Computed values

polar orthorhombic (Pca21) Hf0.5Zr0.5O2 with Ba on 3.12% of the cation sites and compensating vacancies on 1.56% of the O sites ((111) film at +1% biaxial strain, one quasi-random Zr16Hf15BaO63 cell, single domain, axis 1 the long one and 3 along the polarization as counted from fluorite) was studied in DFT (PBEsol) (remark: not checked against measurements), where its C11 equals 329 GPa, its C22 equals 346 GPa, its C33 equals 349 GPa, its C23 equals 113 GPa, its C13 equals 98 GPa and its C12 equals 122 GPa. Within DFT-LDA, polar orthorhombic (Pca21) Hf0.5Zr0.5O2 with La on 3.12% of the cation sites and Ta on 3.12% of the cation sites (stress-free, one quasi-random Hf15Zr15LaTaO64 cell, single domain, axis 1 the long one and 3 along the polarization as counted from fluorite) (remark: not checked against measurements) is found to have a C11 of 398 GPa, a C22 of 400 GPa, a C33 of 372 GPa, a C23 of 137 GPa, a C13 of 127 GPa and a C12 of 165 GPa. Zn and Si co-doped wurtzite GaN (16.7% and 16.7% of cation sites, respectively) (σ = 0, monodomain, single SQS configuration, Ga32Zn8Si8N48) was studied in hybrid DFT (HSE06) (remark: not checked against measurements), where its C11 equals 358 GPa, its C12 equals 131 GPa, its C13 equals 99 GPa, its C33 equals 389 GPa and its C44 equals 98 GPa. Within DFT (r2SCAN), Sc-doped wurtzite GaN with Sc on 50% of cation sites, filling adjacent (0001) planes one after another (no applied stress or strain, Ga24Sc24N48 cell, mono-domain) (remark: not checked against measurements) is found to have a C11 of 269 GPa, a C12 of 116 GPa, a C13 of 117 GPa, a C33 of 244 GPa and a C44 of 59 GPa. ZrO2:(Al,Ta) in the polar Pca2₁ phase, on 6.25% and 6.25% of cation sites respectively ((001) layer strained biaxially by 0%, random alloy modelled by a single Zr28Al2Ta2O64 SQS, no domain walls, long axis as 1 and polarization direction as 3, fluorite taken as the nonpolar reference) was studied in r2SCAN+rVV10 (remark: not checked against measurements), where its C11 equals 323 GPa, its C22 equals 377 GPa, its C33 equals 382 GPa, its C23 equals 128 GPa, its C13 equals 95 GPa and its C12 equals 121 GPa. wurtzite AlN with B on 8.33% of the cation sites, with the dopants filling whole columns along c (stress-free, Al44B4N48 cell, single domain) was studied in DFT (r2SCAN) (remark: not checked against measurements), where its C11 equals 423 GPa, its C12 equals 142 GPa, its C13 equals 111 GPa, its C33 equals 392 GPa and its C44 equals 130 GPa. Gd-doped polar orthorhombic HfO2 (Pca2₁) with Gd on 12.5% of cation sites and charge-compensating vacancies on 3.12% of O sites ((111) layer strained biaxially by -2%, random alloy modelled by a single Hf28Gd4O62 SQS, no domain walls, long axis as 1 and polarization direction as 3, fluorite taken as the nonpolar reference) was studied in r2SCAN+rVV10 (remark: not checked against measurements), where its C11 equals 390 GPa, its C22 equals 399 GPa, its C33 equals 399 GPa, its C23 equals 145 GPa, its C13 equals 142 GPa and its C12 equals 168 GPa. wurtzite AlN with 33.3% Gd on the cation sublattice (film orientation (0001), -2% biaxial strain, single quasi-random Al32Gd16N48 supercell, mono-domain) was studied in DFT-LDA (remark: not checked against measurements), where its C11 equals 245 GPa, its C12 equals 135 GPa, its C13 equals 132 GPa, its C33 equals 262 GPa and its C44 equals 50 GPa. Within DFT-LDA, polar orthorhombic (Pca21) ZrO2 with Zn on 9.38% of the cation sites and compensating vacancies on 4.69% of the O sites (stress-free, one quasi-random Zr29Zn3O61 cell, single domain, axis 1 the long one and 3 along the polarization as counted from fluorite) (remark: not checked against measurements) is found to have a C11 of 338 GPa, a C22 of 342 GPa, a C33 of 352 GPa, a C23 of 140 GPa, a C13 of 130 GPa and a C12 of 149 GPa. wurtzite Al0.75Sc0.25N with Ga on 50% of the cation sites (stress-free, one quasi-random Ga24Sc12Al12N48 cell, single domain) was studied in DFT (r2SCAN) (remark: not checked against measurements), where its C11 equals 310 GPa, its C12 equals 140 GPa, its C13 equals 120 GPa, its C33 equals 269 GPa and its C44 equals 89 GPa. Within r2SCAN+rVV10, polar orthorhombic (Pca21) Hf0.5Zr0.5O2 with Ta on 3.12% of the cation sites and N on 1.56% of the anion sites (stress-free, one quasi-random Zr16Hf15TaO63N cell, single domain, axis 1 the long one and 3 along the polarization as counted from fluorite) (remark: not checked against measurements) is found to have a C11 of 392 GPa, a C22 of 406 GPa, a C33 of 396 GPa, a C23 of 132 GPa, a C13 of 115 GPa and a C12 of 151 GPa. Within DFT (PBEsol), wurtzite GaN with Ca on 8.33% of the cation sites and Si on 8.33% of the cation sites ((0001) film at +2% biaxial strain, one quasi-random Ga40Ca4Si4N48 cell, single domain) (remark: not checked against measurements) is found to have a C11 of 271 GPa, a C12 of 96 GPa, a C13 of 93 GPa, a C33 of 289 GPa and a C44 of 83 GPa.